{"compound": "single zirconium adatom at a close-packed step of Ag(100)", "method": "r2SCAN+rVV10", "remark": "the adatom is metastable, as it's lower once it enters or rearranges the surface; functionals disagree on its spin", "first-neighbor distance to Ag at the foot of the step [angstrom]": 2.79, "AIM atomic charge at the step's foot [e]": 1.15, "Hirshfeld local magnetic moment magnitude at the bottom of the step [μ_B]": 1.42}